Simulation summary

surface reaction CH₃(a) → CH₂(a) + H(a) on Ir(111) with CH₃ preadsorbed at 7.8 nm⁻², 1.03 nm² cell | rev-vdW-DF2 (remark: this method missed its lab check on clean surfaces' barriers; the layer rearranges into a higher form than its reference, and a lower one may exist; an adsorbed state may be short-lived) | reverse activation barrier from the separately adsorbed products: 0.30 eV
CO* → C* + O* on O-precovered Ru(101̄5) (14.8 O/nm²), 1.35 nm² cell | r²SCAN+rVV10//rev-vdW-DF2 (remark: the same calculation in rev-vdW-DF2 missed its lab check on clean surfaces' barriers; the surface itself rearranges; the layer rearranges into a higher form than its reference, and a lower one may exist; the barrier may be too high, as the path starts above the reactants' lowest state; the search may have missed a lower arrangement of the layer) | reverse activation barrier from the separately adsorbed products: 0.91 eV
breakup of surface-bound HCOOH into adsorbed HCO and OH fragments on the (110) face of molybdenum already carrying 2.7 CH₂CHCH₂ per square nanometer, 1.12 nm² cell | rev-vdW-DF2 (remark: this method missed its lab check on clean surfaces' barriers) | reverse activation barrier from the separately adsorbed products: 1.78 eV | transition-state energy relative to the gas-phase reactant: -1.19 eV | ΔΔE_TS (covered − clean, each vs. gas phase): 0.25 eV
reaction Si2H6* → SiH3SiH2* + H* on Si-terminated CoSi2(111) precovered with 6.3 CH2CHCH2 per nm², 1.12 nm² cell | rev-vdW-DF2 (remark: this method missed its lab check on clean surfaces' barriers; the surface itself rearranges; the layer rearranges into a higher form than its reference, and a lower one may exist; the search may have missed a lower arrangement of the layer; the barrier may be too low, as DFT didn't follow the whole path; a lower path may have been missed) | reverse activation barrier from the separately adsorbed products: 1.25 eV
Al(CH₃)₂Cl* → Al(CH₃)₂* + Cl* on Al-terminated θ-CuAl₂(001) with 21.9 Cu/nm² preadsorbed, 1.46 nm² cell | optB88-vdW//rev-vdW-DF2 (remark: the same calculation in rev-vdW-DF2 missed its lab check on clean surfaces' barriers; the surface itself rearranges; the layer rearranges into a lower form than its reference; an adsorbed state may be short-lived; the layer has a lower arrangement that the search missed; the barrier may be too high, as the path starts above the reactants' lowest state; counts from the reactant's rearranged layer; the top may be too high, as its layer is in a higher form than the reactant's; the layer is metastable) | reverse activation barrier from the separately adsorbed products: 1.06 eV
SiH₂I₂* dissociation to SiH₂I* and I* on the Ni/Si-terminated NiSi(111) surface with 2.6 preadsorbed Si atoms per nm², 1.16 nm² cell | RPBE//rev-vdW-DF2 | reverse activation barrier from the separately adsorbed products: 1.42 eV | transition-state energy relative to the gas-phase reactant: 0.73 eV
the reaction CO* → C* + O* on Al/Ni-terminated NiAl(110) precovered with 8.5 CO per nm², 0.94 nm² cell | rev-vdW-DF2 (remark: this method missed its lab check on clean surfaces' barriers; the surface itself rearranges; the barrier may be too high, as the path starts above the reactants' lowest state; the saddle has no imaginary mode on a rigid slab; the saddle is mainly another motion than the bond's breaking) | reverse activation barrier from the separately adsorbed products: 1.87 eV
SiH₃I(ads) → SiH₃(ads) + I(ads) on TiSi₂(111) (C54 phase, Si termination, Si precoverage 15.4 nm⁻²), 1.36 nm² cell | rev-vdW-DF2 (remark: this method missed its lab check on clean surfaces' barriers; the surface itself rearranges; the layer rearranges into a lower form than its reference; the layer is metastable) | reverse activation barrier from the separately adsorbed products: 1.97 eV